Simulation summary

Within rMS-RPBEl, a (0001)-oriented film of Mo2VTi2 (thickness t ≈ 14 Å (ordered-cell indices)) is found to have a calculated energy gap of 0.00 eV.